DFT results

According to r2SCAN on HSE06 geometries, Cl on O's site next to interstitial O in monoclinic ZrO2 in P21/c (charge -2, spin 1/2, on the O site with 3 Zr at a mean 2.09 Å, about C1 symmetry, nucleus: O with 4 Zr at 2.13 to 2.23 Å, 2.16 Å from the atom with the most spin) (remark: in a test radical the isotropic part was over 25% off the all-electron value) has an isotropic part of the ¹⁷O hyperfine tensor of -1.14 MHz and a ¹⁷O anisotropic HFCC A_aniso (A∥ = A_iso + 2A_aniso) of -2.73 MHz.
At the HSE06 level, the C-Si pair (C_{Al}–Si_{Al}) in α-aluminum oxide in #167 (charge +1, spin 1/2, about C3 symmetry, nucleus: O with 4 Al at 1.84 to 1.96 Å, 2.57 Å from the atom with the most spin, mean of 3 alike) shows an isotropic part of the ¹⁷O hyperfine tensor of -6.80 MHz, a ¹⁷O anisotropic HFCC A_aniso (A∥ = A_iso + 2A_aniso) of -2.75 MHz, a nuclear quadrupole coupling constant of ¹⁷O of 2.49 MHz, a η_EFG of 0.53, a spin-up minus spin-down electron count in the atom's Voronoi cell of 0.018 electrons and a Ns↑ − Ns↓ in the atom's PAW sphere of 0.001 electrons.